crystal	symmetry	functional	remark	result
CoMo	R-3m	HSE06 hybrid DFT	not the ground state	total magnetic moment per atom 0.96 μ_B/atom
Cd2Pb3S5	C2/m	HSE06 hybrid DFT	-	computed band gap 1.55 eV
MgCdSn2O4	Pmm2	DFT-LDA	-	computed band gap 0.41 eV
BaAsP2	P-1	HSE06 hybrid DFT	-	average volume per atom 25.8 Å³ per atom